DFT results

aqueous cleavage of the Si-H bond of SiH2(NH2)-H (a cluster model of hydrogen-rich nitride or polysilazane) by water, neat H₂O, associative path, 3 added explicit H₂O / B3LYP-D4/C-PCM (remark: this method missed its lab check; probably overstates the barrier, as another protonated group would leave first) / increase in Gibbs energy at 25 °C across the pair of points setting the barrier in ωB97M-V 95.5 kJ mol⁻¹
Ti–N bond cleavage in Ti(OH)<sub>3</sub>-NHTi(OH)<sub>3</sub> (a cluster model of an oxidized titanium nitride surface) by H<sub>2</sub>SO<sub>4</sub> in aqueous solution, pathway with the new ligand coordinating to the metal first, 3 additional explicit waters, preformed etchant complex at 1 mol/L / B3LYP-D4/C-PCM (remark: this method missed its lab check; the metal has fewer neighbors than in many solids, so may react far more easily than its film; the metal may hold too few waters; ωB97M-V's barriers on metals are below measured ones; forms with a further bridge, which can be much lower, were left out) / increase in Gibbs energy at 25 °C across the pair of points setting the barrier in ωB97M-V 36.6 kJ mol⁻¹
HF<sub>2</sub>⁻-mediated Zr–O bond scission in the ZrO<sub>2</sub> model cluster Zr(OH)F<sub>2</sub>-OZr(OH)<sub>3</sub> in water, 3 additional explicit H₂O, etchant at 1 mol L⁻¹, path starting with binding of the new group at the metal center / B3LYP-D4/C-PCM (remark: this method missed its lab check; the metal has fewer neighbors than in many solids, so may react far more easily than its film; the metal may hold too few waters; ωB97M-V's barriers on metals are below measured ones; forms with a further bridge, which can be much lower, were left out) / increase in Gibbs energy at 25 °C across the pair of points setting the barrier in ωB97M-V 52.5 kJ mol⁻¹